Simulation summary

tetragonal K2MgCdAs2 (P-4m2, #115); r2SCANh; calculated lowest direct band-gap energy E_dir: 1.498 eV
hexagonal NaAlAsH (P6_3mc, #186); GGA-PBEsol; calculated lowest direct band-gap energy E_dir: 2.422 eV
orthorhombic Mg5S3SeTe (Imm2, #44), 1 GPa; TASK; calculated lowest direct band-gap energy E_dir: 3.913 eV
cubic ScAuGe (F-43m, #216), +0.8% uniaxial strain parallel to [111]; GGA-PBEsol; calculated lowest direct band-gap energy E_dir: 0.826 eV